DFT results

| compound | symmetry | functional | mean electron effective mass [electron masses] |
|---|---|---|---|
| Li₂SrGeSe₄ | I4̄2m, #121 | PBEsol | 0.36 |
| TlCu7O4 | C2/m | PBEsol | 0.15 |